DFT results

SrCO3 (R3m) by MS-PBEl => formation energy -2.22 eV per atom; vs expt.: SrCO3 (strontianite, Pnma): formation enthalpy -1218 kJ/mol (298 K)
calcium nitride (R-3c) by DFT-r2SCAN => formation energy -0.94 eV per atom; vs expt.: Ca3N2 (hexagonal): formation enthalpy -432 kJ/mol, or -0.895 eV/atom
YTaN$_2$O (Pmc2$_1$) by DFT-HSE06 => formation energy -2.05 eV per atom
CaLa2YRu (P4/mmm) by DFT-r2SCAN => formation energy -0.18 eV per atom
GaGe2Sb (I-42d) by DFT-PBEsol => formation energy 0.03 eV per atom
AgCuPS$_4$ (I-4) by r2SCAN+rVV10 => formation energy -0.31 eV per atom
YPdHgGe2 (I-4m2) by MACE-MPA-0 (machine-learned potential) => formation energy -0.43 eV per atom
orthorhombic ZnSiN2 (Pna21) by DFT-r2SCAN => formation energy -0.97 eV per atom